* NaInSnSe<sub>4</sub> in I-4, tetragonal: hybrid DFT (HSE06) net spin moment 0.00 μB/atom
* Hf<sub>3</sub>RhO in Cmcm, orthorhombic: DFT (r2SCAN) net spin moment 0.00 μB/atom